DFT results

Compound	Space group	Theory	Wavelength (dip in reflectance) [nm]	Reflectance (dip in reflectance) [%]
Au4 Ca3 Ga2 In2	P-3m1	r2SCAN meta-GGA	630	53
Cs3AgSn2Cl9	P-3m1	r2SCAN+rVV10	540	7
Au1 Mg4 Sn2	Cmmm	r2SCAN meta-GGA	670	58
Au5 Sc1	P-62m	r2SCAN meta-GGA	490	40
Y2Cu3Al5	Ibam	r2SCAN meta-GGA	630	46
ZrTi2Ru	P4/mmm	r2SCAN meta-GGA	400	54
Li2 Sb1	P-62c	r2SCAN meta-GGA	400	34
Ir1 La1 Zn3	Cmcm	r2SCAN meta-GGA	480	48
Fe2 La1 O7 Sr2	I4/mmm	r2SCAN+U	660	8
Hf4Ru3Rh	I4/mmm	r2SCAN meta-GGA	440	42
Au1 Pd3 Te6	R3	r2SCAN+rVV10	660	61
Sc3NiPt2	P-3m1	r2SCAN meta-GGA	450	26
Ba1 Cu2 Mg1 Si2	P-3m1	r2SCAN meta-GGA	610	34
La8P3NTe4	R-3m	r2SCAN+rVV10	740	13
La2Pt4AuSi3	P-4m2	r2SCAN meta-GGA	530	43
antiperovskite Fe₃AgN	-	r2SCAN meta-GGA	490	42